Computed values

ωB97M-V without VV10//ωB97X-D3(BJ) gives gaseous ZnMePh (name: methyl(phenyl)zinc) a dipole moment of 0.19 D. LAK on r²SCAN geometries predicts that a Zn atom (bonded to 4 O; 3.56 Å from the defect) at an O vacancy (charge +2; the missing O was bonded to 1 Ga and 2 Zn; nearest metals Zn at 1.9 Å, Ga at 2.4 Å, Zn at 2.5 Å, Ga at 2.8 Å and Zn at 3.6 Å) in amorphous indium gallium zinc oxide with an atomic ratio of In:Ga:Zn = 1:3:6 (remark: such values missed their lab check; a learned potential made the glass) has a quadrupole coupling C_Q of ⁶⁷Zn of 28.4 MHz. HSE06 + a hydrogenic model with r²SCAN's band mass gives a boron atom occupying a cadmium lattice site in greenockite (cadmium monosulfide) (remark: this method missed its lab check) a transition level above valence band (+1/0) of 2.20 eV and a transition level below conduction band (+1/0) of 0.03 eV. r²SCAN+rVV10 predicts that Mo(C6H6)2 adsorbed on bare C54-TiSi2(001) slab (1.57 nm² cell) (remark: a lower, reacted state exists; the slab has a lower form) has a change in the cell's dipole moment on adsorption (positive if its positive end points outward) of 0.64 e Å, a change in work function on adsorption of -0.75 eV, a zero-point correction to the adsorption energy of 0.00 eV and a harmonic entropy of adsorption (250 °C, 1 bar) of -156 J/(mol K). HSE06 ΔSCF on r²SCAN geometries gives a hydroxyl's O at interstitial H (charge -1; with two electrons trapped on metals) in amorphous indium gallium zinc oxide with an atomic ratio of In:Ga:Zn = 5:1:3 (remark: a learned potential made the glass; without the cell's charged background, about 0.2 eV higher per unit of positive charge; most sites may ionize in a larger cell; some sites aren't minima in HSE06; most sites include a lasting rearrangement of the glass; most sites are probably less stable than at charge +1) a core-level O 1s binding-energy shift (relative to its element's mean in the defect-free film, mean over 16 sites) of 1.15 eV, a core-level O 1s binding-energy shift (relative to its element's mean in the defect-free film, lowest of 16 sites) of 0.21 eV, a core-level O 1s binding-energy shift (relative to its element's mean in the defect-free film, highest of 16 sites) of 2.07 eV, a core-level O 1s binding-energy shift (relative to its element's mean in the defect-free film, mean over the 6 sites where it's bonded to 2 In and 1 Zn) of 0.98 eV and a core-level O 1s binding-energy shift (relative to its element's mean in the defect-free film, mean over the 3 sites where it's bonded to 3 In) of 1.02 eV. PBE0-D3(BJ)//ωB97X-D3(BJ) gives the gas-phase dissociative ionization e⁻ + Mg(NMe2)(OH) → Mg(OH)⁺ + NMe2 + 2 e⁻ (remark: not checked against measurements) a thermochemical threshold energy at 0 K of 10.18 eV. r²SCAN with semicore states gives an O atom (bonded to 1 In, 2 Ga and 1 Zn at 1.93 to 2.46 Å) in melt-quenched amorphous InGaZnO4 (quench rate 3 K/ps) (defect-free, quenched sample 7) (remark: such values missed their lab check; a learned potential made the glass; the sign means little, as η is near 1) a quadrupole coupling C_Q of ¹⁷O of -2.65 MHz. DD-r²SCAN gives a beryllium atom occupying a carbon lattice site in 4H-carborundum (on the quasi-cubic site of C, net spin 2 μB at charge +2 and 3 μB at charge +1, in a metastable form at charge +2) (remark: it has rearranged away from the named sites; one charge is never the lowest (negative U)) a transition level above valence band (+2/+1) of 0.92 eV and a transition level below conduction band (+2/+1) of 2.58 eV.